Calculated properties

1. GeSi (space group Pmma), under 1 GPa: Tersoff (force field) cell volume per atom 21.0 Å3/atom
2. GeHfSe4 (space group I41/a): DFT (PBEsol) E_f -0.63 eV atom⁻¹
3. Cd2HgTe4Zn (space group Amm2): Stillinger-Weber (force field) softest optical mode frequency at q = 0 (negative if unstable) 47.35 cm^-1
4. FeSi-type RuSi, under uniaxial strain of +0.5% in the [110] direction: DFT (PBEsol) softest optical mode frequency at q = 0 (negative if unstable) 163.1 cm^-1
5. MgRh2Si (space group Fm-3m): PBEsol+DMFT largest local d moment surviving at long times in the paramagnet 0.048 μ_B, maximum equal-time d-shell moment 1.090 μ_B, quasiparticle mass enhancement 1/Z 1.075
6. MgO6RuSi2 (space group C2/m): DFT (r2SCAN) direction-averaged hole mass m_h (harmonic mean) 2.394 m_0, modulus of rigidity (Hill average) 43.39 GPa, Hill-averaged Young's modulus 116.2 GPa, Poisson's ratio (Hill) 0.339, longitudinal wave speed c_L in a polycrystal 6.411 km s⁻¹
7. HgZn4S2Se3 (space group R3m): hybrid DFT (HSE06) theoretical lowest direct bandgap 1.801 eV
8. HfPt (space group Cmcm), cell parameters taken from TiPt: hybrid DFT (HSE06) N(E) within ~0.2 eV of E_F 0.389 states/eV per atom, avg. Fermi velocity v_F 4.423 10⁵ m/s